Simulation summary

We ran r2SCAN (VASP) on substitutional Pb on the Si site at the (4,4) quadruple Shockley stacking fault on the (0001) plane in silicon carbide (space group P63mc) (4H polytype, Zhdanov symbol read towards the Si-terminated face, charge state q = 0) (remark: not checked against measurements) and found that its segregation energy (on the site nearest the fault plane, negative if bound, from the bulk's hexagonal site) is -0.006 eV.
When a single B_Si defect 4.5 Å beneath the Si-terminated CoSi2(111) surface is calculated with rev-vdW-DF2 (remark: this method missed its lab check on pure metals; the thin clean slab is slightly more stable with its upper planes slid; a whole plane shifted sideways, so it may depend on the slab's size; reference state: a whole plane shifted sideways, so it may depend on the slab's size), the segregation energy (from the like site 6.1 Å deep, negative if this site is favored) is -0.05 eV.
We ran r2SCAN (VASP) on Bi_Au at the (111) intrinsic stacking fault in gold (space group Fm-3m) (remark: not checked against measurements) and found that its segregation energy (on the site nearest the fault plane, negative if bound) is -0.123 eV.
We ran r²SCAN on Ta-site Hf at the energy barrier top for 1/2[1-11] shear on (110) in tantalum (space group Im-3m) (remark: not checked against measurements) and found that its segregation energy (on the site nearest the fault plane, negative if bound) is -0.210 eV and its change in the fault energy per 1% of sites (estimated for a dilute random solution) is -8.5 mJ/m².
We ran PBEsol on r2SCAN geometries on substitutional Co solute on the Zn site at a coherent (111) twin boundary in zinc selenide (space group F-43m) (rotational twin, charge state 0) (remark: not checked against measurements) and found that its segregation energy (on the site nearest the fault plane, negative if bound) is 0.025 eV and its segregation energy (on the lowest site near the fault, negative if bound) is 0.001 eV.
We ran RPBE on r2SCAN geometries on Se on Ir's site at the coherent twin boundary on (111) in Ir (space group Fm-3m) (remark: not checked against measurements; a lower structure may be missing) and found that its segregation energy (on the site nearest the fault plane, negative if bound) is -0.166 eV.
We ran RPBE on r2SCAN geometries on Rh-site La at the energy barrier top for 1/6[11-2] shear on (111) in rhodium metal (space group Fm-3m) (remark: not checked against measurements) and found that its segregation energy (on the site nearest the fault plane, negative if bound) is -0.422 eV.
We ran r²SCAN on substitutional Mn solute on the Cd site at a coherent (111) twin boundary in cadmium telluride (space group F-43m) (rotational twin, charge state 0) (remark: not checked against measurements) and found that its segregation energy (on the site nearest the fault plane, negative if bound) is -0.001 eV and its change in the fault energy per 1% of sites (estimated for a dilute random solution) is 0.0 mJ/m².